DFT results

With r²SCAN+rVV10, we obtain for RbPa3O8 [R-3m] a net spin moment of 0.0 μB/atom.